DFT results

## PbSrBa (F-43m)
PET-OMAD-S (machine-learned potential) results
longitudinal speed of sound in a polycrystal: 2.381 km/s
transverse speed of sound in a polycrystal: 1.234 km/s
elastic Debye temperature: 114.8 K